## PbZrO3 (Pbam), Br on O's site, on the 4f site with 2 Zr neighbours at a mean 2.05 Å
r2SCAN meta-GGA results
nearest-neighbour Br–Zr distance, charge state +1: 2.57 Å
Br displacement from the ideal lattice site, charge state +1: 0.14 Å
nearest-neighbour Br–Zr distance, charge state -1: 2.61 Å
Br displacement from the ideal lattice site, charge state -1: 0.14 Å